Crystal, Symmetry, Method, Result
AgRe2O2F6, No. 12, DFT-r2SCAN, dNN(Re–O) 1.86 Å; dNN(Re–F) 1.91 Å; dNN(Ag–F) 2.33 Å
Ca5Mg3, No. 140, DFT-r2SCAN, closest Mg–Mg contact distance 3.09 Å; dNN(Ca–Mg) 3.39 Å